Computed values

crystal	space group	case	method	remark	A_iso(¹⁷⁷Hf) [MHz]	¹⁷⁷Hf dipolar HFC A_dip (A∥ = A_iso + 2A_dip) [MHz]
monoclinic HfO2	P21/c	Lu on Hf's site next to Ti on Hf's site, charge +2, spin 3/2, about C1 symmetry, nucleus: Hf with 7 O at 2.03 to 2.29 Å, 2.29 Å from the atom with the most spin	DFT-HSE06	hardly checked against measurements for such a metal; the isotropic part lacks core polarization	-10.4	-0.14